oxygen vacancy with incorporated nitrogen near the interface between amorphous HfO₂ and the amorphous In₂O₃ beneath it, 1.3 Å from interface 1 on the amorphous In₂O₃ side; TASK (remark: one site in one model; shallow levels aren't counted; the passivant doesn't stay bonded at the defect; the defect moves or rebonds away from this site; includes a wider rearrangement of the stack; a more oxidized form may be more stable); thermodynamically stable charge state with EF at the valence band maximum of amorphous In₂O₃ 5 e